Computed values

RPBE gives the I interstitial in Ni [Fm-3m, no. 225] (ferromagnetic, other low-energy site, I kicks out a host Ni atom and occupies its site, I coordinated by 13 Ni, host Ni displaced off lattice sites, 0.00 Å from the nearest ideal Ni site) a minimum I-Ni distance of 2.59 angstrom.